r2SCAN predicts that the Si_i^{×} defect in PtIrSi (No. 216) (48-atom simulation cell, with respect to the elemental phases) (remark: doubtful) has a defect formation energy of 0.27 eV.

PBEsol gives L10 PtV(110) surface (17.0 Å thick) a work function of 4.81 eV.

rVV10 gives Nb2FeS6 (No. 12) a lattice constant a of 12.04 Å, a lattice constant b of 3.303 Å, a lattice constant c of 10.00 Å, a density of 4.092 g/cm³, a mean distance to the nearest neighbour of 2.372 Å and a β of the conventional cell of 117.7 °.

HSE06 gives calcium pyroniobate(110) surface (No. 12) (10.9 Å thick) an electron affinity of 2.04 eV.